First-principles data

1. Sc2SeTeS, two-dimensional (2D) nanosheet: LAK (remark: doubtful: it includes the strain energy of another functional's geometry) mixing enthalpy ΔH_mix with respect to Sc2SeTe2 and Sc2SeS2 in the same 2D structure 46.66 meV/atom
2. Sc6Se3TeS5, two-dimensional (2D) nanosheet: PET-OMAD-S+D3(BJ) (machine-learned potential) (remark: doubtful: the cell and its end members may not have kept one structure) mixing enthalpy ΔH_mix with respect to Sc2SeTe2 and Sc2SeS2 in the same 2D structure -1.677 meV/atom
3. Sc6Se3Te2S4, two-dimensional (2D) nanosheet: PBEsol (remark: doubtful: the cell and its end members may not have kept one structure) mixing enthalpy ΔH_mix with respect to Sc2SeTe2 and Sc2SeS2 in the same 2D structure 30.93 meV/atom